Calculated properties

Compound & Space group & Method & Calculated VBM–CBM gap [eV] \\
\hline
SrAgScTe3 & C2/m, no. 12 & HSE06 & 0.84 \\
Sr4MgAg & P21/m & r2SCAN & 0.00 \\